- BiIn (space group Pm-3m, No. 221): MACE-MPA-0 (machine-learned potential) E − E(Immm) 39.20 meV atom⁻¹